Relaxed structures from a DFT study of an As vacancy near the interface of pseudomorphic In0.5Al0.5As on In0.5Ga0.5As(001)

They can include metastable forms and reference structures, such as a clean host or a free molecule. Learned potentials proposed many of the starting structures, and made any amorphous part.

A periodic cell (Al48As191Ga48In96, charge -2, net moment 1 μB), relaxed in HSE06:
383
Lattice="11.8138 11.8138 0 -11.8138 11.8138 0 0 0 35.1779" pbc="T T T"
As -4.316 4.446 0.699
As 1.587 4.448 0.698
As -1.602 7.396 0.698
As 4.301 7.396 0.698
As -10.235 10.367 0.7
As -4.32 10.354 0.699
As 1.587 10.353 0.697
As 7.492 10.354 0.697
As -7.515 13.309 0.7
As -1.606 13.305 0.699
As 4.304 13.303 0.698
As 10.213 13.302 0.699
As -4.327 16.266 0.699
As 1.586 16.262 0.698
As -1.609 19.214 0.7
As 4.304 19.213 0.701
In -0.014 0.023 2.19
Ga -2.957 2.968 2.177
Ga 2.943 2.977 2.183
In -5.91 5.924 2.172
In -0.005 5.926 2.173
In 5.892 5.926 2.179
Ga -8.872 8.89 2.168
Ga -2.959 8.878 2.176
Ga 2.945 8.878 2.177
Ga 8.845 8.878 2.181
In -5.917 11.834 2.168
In -0.008 11.831 2.17
In 5.897 11.828 2.173
Ga -2.967 14.79 2.173
Ga 2.946 14.785 2.176
In -0.012 17.739 2.169
As -1.594 4.449 3.639
As -4.322 7.403 3.64
As 1.577 7.408 3.642
As -7.509 10.363 3.636
As -1.601 10.36 3.638
As 4.303 10.358 3.64
As -4.335 13.317 3.634
As 1.577 13.313 3.636
As 7.488 13.308 3.636
As -1.608 16.271 3.635
As 4.31 16.265 3.636
As -4.341 19.225 3.647
As 1.572 19.234 3.624
As 4.296 4.46 3.651
As 10.201 10.357 3.651
As -10.237 13.322 3.653
In -0.003 2.997 5.136
Ga -2.953 5.927 5.115
Ga 2.936 5.945 5.134
In -5.912 8.889 5.107
In -0.006 8.893 5.12
In 5.882 8.886 5.134
Ga -8.869 11.84 5.119
Ga -2.967 11.845 5.107
Ga 2.938 11.837 5.115
Ga 8.83 11.831 5.129
In -5.924 14.792 5.115
In -0.017 14.792 5.107
In 5.9 14.783 5.112
Ga -2.974 17.747 5.114
Ga 2.942 17.763 5.086
In -0.021 20.691 5.121
As 1.57 16.306 6.535
As -4.32 4.449 6.571
As 1.567 4.492 6.616
As -1.593 7.41 6.579
As 4.28 7.43 6.609
As -10.232 10.353 6.575
As -4.327 10.367 6.57
As 1.574 10.373 6.584
As 7.446 10.378 6.609
As -7.511 13.318 6.587
As -1.613 13.323 6.568
As 4.303 13.317 6.572
As 10.22 13.306 6.571
As -4.343 16.278 6.577
As -1.618 19.22 6.588
As 4.316 19.218 6.563
In -0.009 0.013 8.05
Ga -2.956 2.967 8.041
In -5.903 5.935 8.046
Ga -8.863 8.872 8.044
Ga -2.949 8.896 8.048
Ga -2.978 14.799 8.05
Ga 2.933 14.835 7.997
Ga 2.94 2.993 8.06
In 5.881 5.94 8.056
In -0.002 5.997 8.119
Ga 2.929 8.924 8.105
Ga 8.817 8.884 8.057
In -5.906 11.844 8.058
In 5.821 11.826 8.115
In -0.012 11.865 8.055
In -0.023 17.734 8.055
As 1.554 13.42 9.441
As -1.59 4.444 9.508
As 4.285 4.478 9.531
As -4.306 7.404 9.505
As -7.493 10.343 9.506
As 10.214 10.346 9.508
As -1.607 10.385 9.506
As -10.23 13.304 9.511
As -4.321 13.318 9.52
As 7.493 13.302 9.5
As -1.619 16.268 9.518
As 4.321 16.264 9.49
As -4.377 19.247 9.536
As 1.589 19.203 9.504
As 1.545 7.513 9.623
As 4.176 10.435 9.624
In -0.002 2.97 10.985
Ga -2.937 5.927 10.983
Ga 2.937 5.977 11.017
In -5.889 8.88 10.988
In 5.803 8.9 11.004
Ga -8.857 11.822 10.973
Ga 8.843 11.817 10.978
Ga -2.896 11.897 11.02
In -0.094 14.726 11.014
In -5.918 14.801 10.972
In 5.922 14.794 10.969
Ga -2.998 17.738 10.97
Ga 2.942 17.707 10.979
In -0.008 20.673 10.972
In -0.024 9.056 11.149
Ga 2.677 11.946 11.098
As -4.301 4.444 12.438
As 1.588 4.441 12.449
As -10.222 10.335 12.432
As -4.276 10.336 12.428
As 7.48 10.335 12.435
As -7.488 13.289 12.435
As 4.344 13.317 12.406
As 10.22 13.291 12.437
As -4.313 16.239 12.449
As 1.594 16.203 12.418
As -1.591 19.188 12.432
As 4.322 19.195 12.425
As -1.589 7.39 12.457
As 4.209 7.476 12.524
As -1.385 13.078 12.563
In 1.06 11.037 13.17
Ga -2.863 14.663 13.8
In -5.899 5.911 13.903
In 0.004 5.92 13.928
In 5.869 5.933 13.878
Ga -8.852 8.851 13.897
In -5.875 11.8 13.883
In 5.875 11.807 13.899
Ga 2.969 14.714 13.905
Ga -8.855 14.765 13.898
Ga 8.855 14.763 13.91
In 0.014 17.686 13.877
Ga -2.959 20.665 13.889
In 0 23.623 13.899
Ga -2.882 8.903 13.954
Ga 2.712 8.963 14.009
As -1.346 10.441 15.116
As 1.589 13.04 15.123
As -4.263 13.262 15.332
As -1.567 16.179 15.318
As -1.592 4.419 15.373
As 4.337 4.405 15.369
As -4.299 7.386 15.36
As -7.481 10.328 15.355
As 4.356 10.29 15.393
As 10.225 10.324 15.361
As -10.219 13.282 15.365
As 7.491 13.275 15.363
As 4.322 16.229 15.353
As -4.298 19.164 15.356
As 1.593 19.179 15.351
As 1.586 7.304 15.473
In 0.043 14.581 16.646
Ga -2.823 11.725 16.68
In 0.002 2.942 16.832
Ga -2.956 5.904 16.831
In -5.896 8.841 16.826
In 5.944 8.826 16.839
In -0.058 8.885 16.767
Ga -8.846 11.799 16.817
Ga 2.977 11.804 16.772
Ga 8.861 11.801 16.824
In -5.862 14.725 16.793
In 5.906 14.758 16.828
Ga -2.92 17.663 16.787
Ga 2.955 17.687 16.811
In 0.006 20.653 16.817
Ga 2.963 5.839 16.868
As -4.249 10.318 18.233
As -1.566 13.239 18.236
As 1.582 16.132 18.195
As -4.307 4.413 18.3
As 1.604 4.372 18.336
As -1.589 7.38 18.293
As 4.333 7.353 18.303
As -10.21 10.317 18.289
As 1.613 10.303 18.254
As 7.531 10.31 18.31
As -7.475 13.272 18.284
As 4.316 13.271 18.285
As 10.223 13.276 18.3
As -4.288 16.21 18.28
As -1.582 19.161 18.277
As 4.309 19.176 18.286
In 0.008 5.9 19.743
Al -2.95 8.843 19.741
Al 2.957 8.846 19.731
In -5.857 11.778 19.705
In 0.028 11.779 19.712
In 5.912 11.793 19.74
Al -2.914 14.722 19.708
Al 2.954 14.742 19.728
In 0.023 17.641 19.685
In -5.882 17.689 19.745
Al 2.962 20.651 19.747
In 0.009 23.606 19.75
Al -8.838 14.721 19.77
Al 8.865 14.754 19.757
In 5.908 17.706 19.75
Al -2.926 20.642 19.753
As -1.592 4.421 21.22
As 4.326 4.406 21.222
As -4.304 7.37 21.22
As 1.613 7.368 21.216
As -7.482 10.323 21.197
As -1.586 10.324 21.205
As 4.313 10.318 21.214
As 10.229 10.313 21.224
As -10.204 13.256 21.233
As -4.281 13.265 21.197
As 1.607 13.265 21.207
As 7.511 13.27 21.219
As -1.585 16.212 21.198
As 4.302 16.224 21.208
As 1.599 19.147 21.184
As -4.29 19.171 21.22
In 0.009 2.94 22.674
Al -2.95 5.894 22.68
Al 2.966 5.89 22.675
In -5.902 8.846 22.676
In 0.007 8.847 22.667
In 5.917 8.842 22.668
Al -8.839 11.784 22.677
Al -2.937 11.794 22.67
Al 2.961 11.799 22.673
Al 8.869 11.795 22.679
In -5.881 14.738 22.665
In 0.012 14.743 22.667
In 5.906 14.751 22.67
Al -2.933 17.692 22.67
Al 2.956 17.701 22.672
In 0.017 20.634 22.662
As -4.308 4.415 24.145
As 1.608 4.416 24.146
As -1.594 7.375 24.147
As 4.316 7.371 24.146
As -10.203 10.306 24.139
As -4.299 10.325 24.145
As 1.605 10.323 24.145
As 7.512 10.32 24.147
As -7.493 13.274 24.143
As -1.592 13.277 24.146
As 4.31 13.279 24.148
As 10.22 13.278 24.146
As -4.293 16.223 24.143
As 1.603 16.226 24.145
As -1.59 19.177 24.145
As 4.307 19.184 24.144
In 0.006 5.897 25.605
Al -2.948 8.851 25.61
Al 2.96 8.851 25.608
In -5.897 11.801 25.609
In 0.007 11.802 25.607
In 5.912 11.802 25.605
Al -8.849 14.753 25.605
Al -2.943 14.753 25.612
Al 2.958 14.757 25.612
Al 8.864 14.757 25.608
In -5.896 17.706 25.601
In 0.008 17.705 25.61
In 5.909 17.71 25.607
Al -2.945 20.659 25.607
Al 2.96 20.658 25.614
In 0.011 23.608 25.596
As -1.598 4.425 27.076
As 4.312 4.423 27.075
As -4.307 7.377 27.078
As 1.602 7.377 27.076
As -7.503 10.329 27.079
As -1.598 10.332 27.08
As 4.309 10.332 27.078
As 10.219 10.329 27.074
As -10.21 13.278 27.071
As -4.303 13.282 27.081
As 1.601 13.283 27.081
As 7.508 13.283 27.077
As -1.596 16.236 27.082
As 4.308 16.239 27.081
As -4.303 19.187 27.076
As 1.602 19.187 27.083
In 0.004 2.946 28.535
Al -2.952 5.903 28.542
Al 2.957 5.903 28.539
In -5.904 8.855 28.545
In 0.003 8.856 28.542
In 5.911 8.855 28.539
Al -8.857 11.809 28.542
Al -2.95 11.81 28.547
Al 2.956 11.81 28.545
Al 8.864 11.809 28.54
In -5.903 14.763 28.542
In 0.004 14.762 28.547
In 5.909 14.762 28.542
Al -2.95 17.716 28.545
Al 2.956 17.716 28.549
In 0.002 20.669 28.543
As -4.309 4.431 30.011
As 1.598 4.429 30.004
As -1.601 7.384 30.01
As 4.306 7.384 30.008
As -10.215 10.337 30.011
As -4.309 10.337 30.014
As 1.598 10.337 30.011
As 7.506 10.337 30.008
As -7.508 13.291 30.009
As -1.601 13.291 30.015
As 4.306 13.292 30.013
As 10.213 13.291 30.007
As -4.309 16.244 30.012
As 1.598 16.244 30.016
As -1.601 19.198 30.012
As 4.305 19.199 30.015
In -0.001 0.004 31.476
Al -2.953 2.956 31.476
Al 2.952 2.958 31.474
In -5.907 5.909 31.48
In 0 5.908 31.474
In 5.905 5.91 31.476
Al -8.863 8.866 31.482
Al -2.954 8.863 31.479
Al 2.953 8.863 31.477
Al 8.858 8.864 31.477
In -5.909 11.817 31.48
In 0 11.816 31.48
In 5.908 11.816 31.477
Al -2.955 14.771 31.481
Al 2.953 14.771 31.482
In -0.001 17.725 31.483
As -1.603 4.437 32.943
As 4.301 4.439 32.941
As -4.312 7.391 32.945
As 1.594 7.39 32.941
As -7.514 10.348 32.948
As -1.605 10.345 32.945
As 4.303 10.345 32.943
As 10.208 10.346 32.943
As -10.22 13.301 32.94
As -4.315 13.299 32.946
As 1.595 13.298 32.946
As 7.503 13.298 32.943
As -1.607 16.254 32.947
As 4.303 16.253 32.948
As -4.314 19.206 32.942
As 1.593 19.208 32.949
In -0.004 2.963 34.414
Al -2.956 5.917 34.413
Al 2.948 5.918 34.412
In -5.911 8.871 34.414
In -0.003 8.87 34.412
In 5.901 8.87 34.414
Al -8.869 11.831 34.414
Al -2.959 11.825 34.414
Al 2.95 11.823 34.414
Al 8.856 11.824 34.414
In -5.915 14.78 34.413
In -0.005 14.778 34.415
In 5.905 14.776 34.415
Al -2.962 17.734 34.414
Al 2.949 17.734 34.416
In -0.008 20.689 34.418

A periodic cell (Al48As191Ga48In96, charge -3), relaxed in HSE06:
383
Lattice="11.8138 11.8138 0 -11.8138 11.8138 0 0 0 35.1779" pbc="T T T"
As -4.317 4.444 0.696
As 1.586 4.449 0.698
As -1.603 7.394 0.699
As 4.3 7.395 0.699
As -10.238 10.366 0.692
As -4.321 10.353 0.699
As 1.586 10.353 0.699
As 7.491 10.353 0.697
As -7.515 13.308 0.698
As -1.606 13.303 0.7
As 4.303 13.299 0.7
As 10.211 13.3 0.696
As -4.328 16.266 0.698
As 1.586 16.26 0.699
As -1.611 19.211 0.698
As 4.302 19.21 0.699
In -0.012 0.022 2.186
Ga -2.958 2.967 2.177
Ga 2.943 2.977 2.183
In -5.912 5.922 2.173
In -0.005 5.927 2.178
In 5.892 5.925 2.182
Ga -8.878 8.889 2.162
Ga -2.96 8.877 2.181
Ga 2.943 8.876 2.183
Ga 8.844 8.876 2.182
In -5.917 11.835 2.17
In -0.009 11.829 2.178
In 5.895 11.825 2.179
Ga -2.968 14.789 2.175
Ga 2.943 14.781 2.18
In -0.014 17.736 2.171
As -1.597 4.448 3.636
As -4.325 7.401 3.638
As 1.575 7.409 3.647
As -7.52 10.365 3.625
As -1.602 10.358 3.642
As 4.302 10.355 3.644
As 10.207 10.353 3.643
As -10.239 13.324 3.648
As -4.335 13.318 3.634
As 1.576 13.309 3.641
As 7.488 13.307 3.635
As -1.608 16.267 3.636
As 4.31 16.261 3.635
As -4.343 19.225 3.648
As 1.572 19.231 3.62
As 4.295 4.46 3.652
In -0.002 3 5.136
Ga -2.954 5.927 5.118
Ga 2.936 5.944 5.14
In -5.928 8.888 5.095
In -0.009 8.892 5.133
In 5.878 8.882 5.142
Ga -8.873 11.842 5.117
Ga -2.969 11.845 5.113
Ga 2.936 11.832 5.128
Ga 8.84 11.829 5.121
In -5.925 14.792 5.119
In -0.022 14.786 5.116
In 5.898 14.78 5.118
Ga -2.975 17.744 5.115
Ga 2.938 17.758 5.088
In -0.019 20.688 5.122
As -4.353 10.369 6.548
As 1.571 16.297 6.537
As -4.321 4.448 6.571
As 1.557 4.499 6.617
As -1.602 7.407 6.581
As 4.273 7.431 6.617
As -10.232 10.352 6.573
As 1.572 10.371 6.596
As 7.463 10.373 6.596
As -7.518 13.321 6.585
As -1.608 13.313 6.579
As 4.305 13.312 6.575
As 10.224 13.303 6.565
As -4.342 16.278 6.577
As -1.611 19.213 6.585
As 4.31 19.215 6.559
Ga -2.946 2.969 8.04
In -5.911 5.932 8.048
Ga -8.865 8.869 8.046
Ga -2.979 8.903 8.029
Ga 2.921 14.818 8.012
In -0.005 0.016 8.052
Ga 2.935 3.002 8.059
In 5.88 5.94 8.059
In 0.007 6.019 8.137
Ga 2.911 8.912 8.132
Ga 8.827 8.88 8.055
In -5.914 11.845 8.055
In -0.017 11.847 8.089
In 5.844 11.82 8.101
Ga -2.979 14.795 8.052
In -0.022 17.723 8.061
As -1.592 4.451 9.504
As 4.271 4.492 9.532
As -4.315 7.399 9.499
As -7.496 10.341 9.506
As 10.22 10.344 9.507
As -1.656 10.367 9.483
As -10.23 13.311 9.511
As -4.337 13.325 9.515
As 7.505 13.303 9.493
As 1.574 13.393 9.469
As -1.607 16.25 9.523
As 4.321 16.255 9.489
As -4.361 19.241 9.53
As 1.592 19.196 9.505
As 4.216 10.427 9.602
As 1.491 7.556 9.659
In -0.002 2.984 10.986
Ga -2.947 5.924 10.992
Ga 2.915 6.009 11.006
In -5.89 8.876 10.99
In 5.825 8.897 11.001
Ga -8.857 11.825 10.973
Ga 8.852 11.82 10.979
Ga -2.904 11.901 11.012
In -0.097 14.691 11.036
In -5.929 14.812 10.967
In 5.951 14.811 10.966
Ga -2.988 17.728 10.966
Ga 2.942 17.693 10.985
In -0.004 20.668 10.974
Ga 2.798 11.955 11.114
In -0.099 9.147 11.228
As -4.295 4.446 12.446
As 1.588 4.457 12.449
As -1.622 7.382 12.441
As -10.22 10.334 12.433
As -4.283 10.334 12.427
As 7.494 10.336 12.437
As -7.49 13.293 12.436
As 10.226 13.297 12.438
As 4.401 13.357 12.417
As -4.316 16.243 12.444
As 1.596 16.187 12.421
As -1.584 19.18 12.434
As 4.32 19.188 12.426
As 4.239 7.467 12.518
As -1.405 13.059 12.586
In 1.25 10.856 12.978
Ga -2.872 14.658 13.777
Ga -2.946 2.96 13.918
Ga 2.959 2.963 13.894
In 5.879 5.931 13.875
In 0.005 5.958 13.914
In -11.81 11.813 13.899
In -5.873 11.802 13.883
In 5.894 11.812 13.905
Ga 2.958 14.684 13.921
In 0.015 17.669 13.879
In 5.909 17.716 13.909
Ga -2.95 20.66 13.891
Ga 2.962 20.659 13.9
Ga -2.886 8.899 13.964
Ga 2.828 8.986 14.032
As -1.372 10.472 15.111
As 1.557 12.977 15.064
As -4.266 13.262 15.338
As -1.565 16.159 15.317
As -1.576 4.438 15.372
As 4.336 4.414 15.371
As -4.312 7.382 15.367
As -7.483 10.328 15.355
As 4.423 10.298 15.444
As 10.232 10.324 15.364
As -10.217 13.288 15.366
As 7.509 13.281 15.372
As 4.314 16.221 15.356
As -4.284 19.157 15.361
As 1.593 19.171 15.353
As 1.605 7.337 15.456
In 0.065 14.542 16.614
In -0.067 8.91 16.737
Ga -2.839 11.699 16.687
Ga 2.969 11.816 16.747
In 0.007 2.953 16.831
Ga -2.955 5.909 16.831
In -5.904 8.837 16.83
Ga -8.846 11.8 16.816
Ga 8.874 11.806 16.829
In -5.866 14.724 16.786
In 5.908 14.758 16.827
Ga -2.907 17.65 16.783
Ga 2.953 17.677 16.815
In 0.01 20.648 16.818
Ga 2.954 5.856 16.856
In 5.989 8.825 16.87
As 1.616 10.305 18.244
As -1.571 13.237 18.227
As 1.575 16.118 18.19
As -4.303 4.412 18.302
As 1.609 4.38 18.338
As -1.583 7.391 18.285
As 4.339 7.356 18.302
As -10.209 10.315 18.291
As -4.27 10.314 18.252
As 7.562 10.317 18.336
As -7.479 13.275 18.288
As 4.313 13.272 18.282
As 10.233 13.283 18.306
As -4.288 16.206 18.279
As -1.579 19.157 18.282
As 4.301 19.173 18.293
In 0.005 5.907 19.734
Al -2.951 8.84 19.74
Al 2.958 8.85 19.721
In -5.868 11.778 19.713
In 0.026 11.78 19.696
In 5.911 11.796 19.733
Al -2.91 14.718 19.701
Al 2.956 14.742 19.724
In 0.026 17.632 19.68
In -5.88 17.688 19.74
In 5.909 17.705 19.747
Al -8.84 14.726 19.77
Al 8.867 14.756 19.759
Al -2.908 20.64 19.767
Al 2.959 20.649 19.751
In 0.014 23.608 19.751
As -1.589 4.425 21.221
As 4.329 4.407 21.225
As -4.304 7.366 21.223
As 1.616 7.369 21.213
As -7.49 10.322 21.207
As -1.585 10.325 21.202
As 4.315 10.319 21.211
As 10.242 10.315 21.238
As -10.201 13.258 21.238
As -4.281 13.265 21.197
As 1.606 13.262 21.203
As 7.513 13.268 21.221
As -1.586 16.21 21.198
As 4.302 16.224 21.21
As 1.597 19.141 21.187
As -4.287 19.169 21.222
In 0.009 2.942 22.672
Al -2.949 5.894 22.681
Al 2.966 5.892 22.672
In -5.902 8.845 22.674
In 0.007 8.847 22.66
In 5.918 8.843 22.662
Al -8.841 11.785 22.684
Al -2.936 11.793 22.667
Al 2.961 11.799 22.669
Al 8.871 11.796 22.681
In -5.879 14.737 22.663
In 0.013 14.74 22.66
In 5.908 14.751 22.666
Al -2.932 17.69 22.67
Al 2.958 17.699 22.674
In 0.025 20.631 22.668
As -4.307 4.414 24.147
As 1.61 4.417 24.147
As -1.593 7.377 24.146
As 4.317 7.373 24.145
As -10.201 10.306 24.148
As -4.299 10.324 24.145
As 1.606 10.322 24.143
As 7.512 10.319 24.147
As -7.491 13.276 24.147
As -1.592 13.277 24.146
As 4.31 13.279 24.147
As 10.221 13.281 24.149
As -4.293 16.222 24.146
As 1.602 16.223 24.146
As -1.59 19.176 24.148
As 4.308 19.184 24.147
In 0.006 5.898 25.602
Al -2.948 8.851 25.609
Al 2.96 8.851 25.605
In -5.896 11.799 25.609
In 0.008 11.801 25.603
In 5.912 11.802 25.603
Al -8.849 14.755 25.606
Al -2.942 14.752 25.611
Al 2.958 14.756 25.61
Al 8.864 14.757 25.61
In -5.896 17.706 25.598
In 0.009 17.703 25.609
In 5.91 17.709 25.606
Al -2.945 20.658 25.607
Al 2.962 20.657 25.618
In 0.01 23.609 25.598
As -1.598 4.426 27.077
As 4.313 4.424 27.076
As -4.306 7.376 27.078
As 1.603 7.377 27.076
As -7.501 10.329 27.083
As -1.597 10.332 27.08
As 4.309 10.332 27.078
As 10.218 10.329 27.076
As -10.21 13.279 27.073
As -4.302 13.281 27.082
As 1.601 13.281 27.08
As 7.507 13.282 27.078
As -1.596 16.235 27.083
As 4.307 16.238 27.082
As -4.304 19.186 27.077
As 1.602 19.185 27.085
In 0.003 2.946 28.535
Al -2.952 5.903 28.543
Al 2.957 5.903 28.539
In -5.903 8.854 28.546
In 0.003 8.855 28.541
In 5.91 8.854 28.538
Al -8.857 11.809 28.543
Al -2.949 11.809 28.547
Al 2.956 11.809 28.544
Al 8.863 11.808 28.541
In -5.903 14.762 28.541
In 0.004 14.76 28.546
In 5.909 14.761 28.542
Al -2.951 17.715 28.545
Al 2.956 17.715 28.55
In 0.002 20.668 28.543
As -4.309 4.43 30.011
As 1.598 4.43 30.005
As -1.601 7.384 30.011
As 4.306 7.384 30.008
As -10.216 10.337 30.011
As -4.308 10.337 30.014
As 1.598 10.336 30.011
As 7.504 10.336 30.007
As -7.508 13.291 30.01
As -1.601 13.29 30.016
As 4.305 13.291 30.013
As 10.213 13.291 30.008
As -4.309 16.243 30.012
As 1.597 16.243 30.017
As -1.602 19.197 30.012
As 4.306 19.197 30.016
In -0.002 0.003 31.477
Al -2.954 2.955 31.477
Al 2.951 2.958 31.474
In -5.907 5.908 31.482
In 0 5.908 31.476
In 5.904 5.91 31.477
Al -8.863 8.864 31.482
Al -2.954 8.863 31.48
Al 2.952 8.862 31.477
Al 8.857 8.863 31.476
In -5.909 11.817 31.48
In 0 11.814 31.481
In 5.906 11.814 31.478
Al -2.956 14.77 31.481
Al 2.952 14.769 31.482
In -0.002 17.723 31.483
As -1.604 4.436 32.942
As 4.3 4.439 32.941
As -4.312 7.39 32.945
As 1.594 7.39 32.942
As -7.513 10.346 32.947
As -1.605 10.344 32.947
As 4.302 10.343 32.944
As 10.206 10.345 32.94
As -10.221 13.302 32.939
As -4.314 13.299 32.946
As 1.594 13.297 32.947
As 7.501 13.297 32.943
As -1.607 16.251 32.947
As 4.302 16.25 32.947
As -4.315 19.206 32.942
As 1.592 19.207 32.948
In -0.004 2.963 34.416
Al -2.956 5.916 34.414
Al 2.948 5.917 34.413
In -5.912 8.87 34.416
In -0.004 8.869 34.417
In 5.9 8.868 34.417
Al -8.869 11.831 34.411
Al -2.959 11.824 34.416
Al 2.948 11.822 34.416
Al 8.854 11.822 34.413
In -5.915 14.78 34.415
In -0.006 14.775 34.418
In 5.902 14.774 34.417
Al -2.963 17.733 34.414
Al 2.948 17.731 34.416
In -0.012 20.686 34.416
